First-principles data

Q: What does PBEsol on r2SCAN geometries give for the model's 18 O atoms bonded to two Hf and one Ta in the amorphous HfO2 in a stack of amorphous HfO2 between TaN(001) electrodes with 4.8 more O per nm² (remark: atoms' shifts narrowly missed their lab check; one small model of the interface; the stack has a lower, rebuilt form; the shift's zero is unsure by a few tenths of an eV)?
A: The mean O 1s initial-state CLS with respect to the average line position 3–5.5 Å from the metal in a-HfO₂ is 0.05 eV, the lowest initial-state O 1s chemical shift referenced to the mean peak position in amorphous HfO₂ between 3 and 5.5 Å from the metal is -0.28 eV and the O 1s ΔBE (initial state, max) vs. the a-HfO₂ average at 3–5.5 Å from the metal is 0.48 eV.

Q: What does PBEsol on r2SCAN geometries give for the model's 48 O atoms bonded to three Hf in the amorphous HfO2 in a stack of a-HfO₂ with W(110) top and bottom electrodes (remark: atoms' shifts narrowly missed their lab check; one small model of the interface; the stack has a lower, rebuilt form; the shift's zero is unsure by a few tenths of an eV)?
A: The mean O 1s initial-state CLS with respect to the average line position 3–5.5 Å from the metal in a-HfO₂ is 0.01 eV, the lowest initial-state O 1s chemical shift referenced to the mean peak position in amorphous HfO₂ between 3 and 5.5 Å from the metal is -0.41 eV and the O 1s ΔBE (initial state, max) vs. the a-HfO₂ average at 3–5.5 Å from the metal is 0.43 eV.

Task: estimate the r2SCAN meta-GGA result for the 16 O atoms (those within 4 Å of the defect) at an O vacancy holding one H (charge -1; as H on metal; the missing O was bonded to 2 Ga and 1 Zn; nearest metals Zn at 1.4 Å, Ga at 1.4 Å, Ga at 2.0 Å, Zn at 3.4 Å and Zn at 3.7 Å) in a-InGaZnO₄ model prepared by cooling at 3 K/ps (remark: not checked against measurements; a learned potential made the glass; it may ionize in a larger cell; metals trap two of the electrons, and in HSE06 such forms are almost never as stable as charge +1; without the cell's charged background, about 0.2 eV higher per unit of positive charge).
Answer: mean initial-state chemical shift in O 1s binding energy with respect to the same sites in the defect-free host -0.11 eV

Q: What does r2SCAN meta-GGA give for the 12 O atoms (those within 4 Å of the defect) at an O vacancy holding one H (charge +1; as H on metal; the missing O was bonded to 3 In and 1 Ga; nearest metals Ga at 2.1 Å, In at 2.2 Å, In at 2.3 Å, In at 2.6 Å and Zn at 3.6 Å) in amorphous In-Ga-Zn oxide (In:Ga:Zn = 3:2:1) (remark: not checked against measurements; a learned potential made the glass; without the cell's charged background, about 0.2 eV higher per unit of positive charge)?
A: The mean initial-state chemical shift in O 1s binding energy with respect to the same sites in the defect-free host is 0.12 eV.

Q: What does r2SCAN meta-GGA give for the 10 O atoms (those within 4 Å of the defect) at an O vacancy holding one H (charge +1; as H on metal; the missing O was bonded to 2 Ga and 2 Zn; nearest metals Ga at 1.8 Å, Zn at 2.0 Å, Ga at 2.5 Å, Zn at 2.7 Å and Zn at 2.9 Å) in amorphous Ga-Zn oxide (Ga:Zn = 1:1) (remark: not checked against measurements; a learned potential made the glass; without the cell's charged background, about 0.2 eV higher per unit of positive charge)?
A: The mean initial-state chemical shift in O 1s binding energy with respect to the same sites in the defect-free host is 0.07 eV.

Task: estimate the r2SCAN meta-GGA result for the 13 non-hydroxyl O atoms (those within 4 Å of the defect) at interstitial H (charge +1; as a hydroxyl; nearest metals Zn at 2.4 Å, Zn at 2.5 Å, Zn at 2.7 Å, Ga at 2.9 Å and In at 2.9 Å) in amorphous In-Ga-Zn-O (In:Ga:Zn = 1:3:6) (remark: not checked against measurements; a learned potential made the glass; without the cell's charged background, about 0.2 eV higher per unit of positive charge).
Answer: mean initial-state chemical shift in O 1s binding energy with respect to the same sites in the defect-free host 0.14 eV

Task: estimate the r2SCAN meta-GGA result for the 13 O atoms (those within 4 Å of the defect) at interstitial H (charge -1; as H on metal; nearest metals Zn at 1.6 Å, Zn at 1.9 Å, Zn at 2.4 Å, Zn at 2.4 Å and Zn at 2.9 Å) in amorphous oxide of In and Zn in the atomic ratio 1:5 (remark: not checked against measurements; a learned potential made the glass; usually not the lowest form at this charge; without the cell's charged background, about 0.2 eV higher per unit of positive charge).
Answer: mean initial-state chemical shift in O 1s binding energy with respect to the same sites in the defect-free host -0.12 eV

Task: estimate the r2SCAN meta-GGA result for the 23 O atoms (those within 4 Å of the defect) at an O vacancy holding one H (charge -1; as H on metal; the missing O was bonded to 3 In and 1 Ga; nearest metals In at 1.6 Å, In at 1.7 Å, In at 2.5 Å, In at 3.3 Å and In at 3.4 Å) in amorphous In-Ga-Zn-O (In:Ga:Zn = 4:1:1) (remark: not checked against measurements; a learned potential made the glass; it may ionize in a larger cell; metals trap two of the electrons, and in HSE06 such forms are almost never as stable as charge +1; without the cell's charged background, about 0.2 eV higher per unit of positive charge).
Answer: mean initial-state chemical shift in O 1s binding energy with respect to the same sites in the defect-free host -0.18 eV